Computed values

Crystal & Space group & Case & Theory & Remark & Result \\
\hline
ordered InAs$_{0.875}$P$_{0.125}$ & F$\bar{4}$3m & - & r²SCAN+rVV10 & - & avg. on-site spring constant k of In 132 N/m; avg. on-site spring constant k of As 154 N/m; avg. on-site spring constant k of P 151 N/m \\
MnLaN$_2$ & Pmmn & at T = 300 K & r2SCAN meta-GGA & - & phonon frequency below which 50% of the heat is carried 75 1/cm; phonon frequency below which 90% of the heat is carried 289 1/cm \\
BiTeO4 & C2 & at 600 K & r2SCAN meta-GGA & - & cubic force at classical thermal amplitudes (% of harmonic) 19; Γ$_{4ph}$ as a percentage of Γ$_{total}$ for heat-carrying phonons 22; percent of lattice heat conduction due to interband phonon tunneling 70 \\
YAsS3 & Ama2 & at 300 K & r²SCAN+rVV10 & - & phonon frequency below which 50% of the heat is carried 36 1/cm; phonon frequency below which 90% of the heat is carried 141 1/cm \\
Ga$_2$Rh$_2$Sr & Fddd & p-type transport & HSE06 with spin–orbit coupling & - & (PF/τ)_max (300 K) 47 ×10¹⁰ W/(m K² s); (PF/τ)_max (600 K) 100 ×10¹⁰ W/(m K² s); (PF/τ)_max (900 K) 130 ×10¹⁰ W/(m K² s) \\
VCdCuO$_4$ & Cmcm & - & r2SCAN meta-GGA & - & mean vibrational wavenumber of the Cu sublattice 118 1/cm; mean vibrational wavenumber of the Cd sublattice 124 1/cm; mean vibrational wavenumber of the V sublattice 394 1/cm; mean vibrational wavenumber of the O sublattice 412 1/cm \\
In$_2$O$_5$P & P$\bar{1}$ & - & r2SCAN meta-GGA & - & static dielectric constant 12 \\
Sr2Mg2Sb3 & C2/m & - & r²SCAN+rVV10 & without LO-TO splitting & highest optical phonon frequency at Γ 280 1/cm \\
MoZrN & P4/nmm & - & r2SCAN meta-GGA & - & ħΩ_p 5.0 eV; rms Fermi velocity √⟨v_F²⟩ 0.55 ×10⁶ m/s; logarithmic average phonon frequency ω$_{log}$ 28 meV; coupling-weighted RMS phonon energy 36 meV; product λ⟨ω²⟩ of electron-phonon coupling strength and mean-square phonon energy 610 meV²; energy below which phonons contribute 50% of the EPC constant λ 26 meV \\
NaKTe & Pnma & CB electrons & HSE06 with spin–orbit coupling & - & (PF/τ)_max (300 K) 1.9 ×10¹⁰ W/(m K² s); (PF/τ)_max (600 K) 5.3 ×10¹⁰ W/(m K² s); (PF/τ)_max (900 K) 9.4 ×10¹⁰ W/(m K² s) \\
CaB2O2(OH)4 & C2/c & holes & r²SCAN with spin–orbit coupling & - & Seebeck coefficient S at T = 900 K and doping concentration 1e+18 cm⁻³ 833 μV/K; Seebeck coefficient S at T = 900 K and doping concentration 1e+19 cm⁻³ 634 μV/K; Seebeck coefficient S at T = 900 K and doping concentration 1e+20 cm⁻³ 436 μV/K; Seebeck coefficient S at T = 900 K and doping concentration 1e+21 cm⁻³ 238 μV/K \\
Co2AlSi2 & P-3m1 & at 300 K & r2SCAN meta-GGA & - & median mean free path of heat carriers 38 nm; κ-weighted median phonon speed 4.2 km/s; median relaxation time of heat-carrying phonons 8.0 ps \\
RhBiTe & P2$_1$3 & - & r2SCAN meta-GGA & signs depend on the cell's orientation & piezoelectric matrix element e$_{14}$ (stress-charge form) -0.27 C/m² \\
AlGeSe & R$\bar{3}$m & at T = 600 K & r²SCAN+rVV10 & - & median mean free path of heat carriers 53 nm; κ-weighted median phonon speed 2.3 km/s; median relaxation time of heat-carrying phonons 20 ps \\
Cd4TeSeS2 & I-42m & at a temperature of 300 K & r²SCAN+rVV10 & - & lattice contribution to the thermal conductivity along a within one grain of size 100 nm 2.3 W/mK; single-grain lattice thermal conductivity κ$_l$ (b axis, 100 nm grain) 2.3 W/mK; intragrain lattice thermal conductivity along c for a grain size of 100 nm 1.8 W/mK \\
Al$_5$C$_3$N & P6$_3$/mmc & at T = 600 K & r2SCAN meta-GGA & - & phonon frequency below which 50% of the heat is carried 187 1/cm; phonon frequency below which 90% of the heat is carried 440 1/cm \\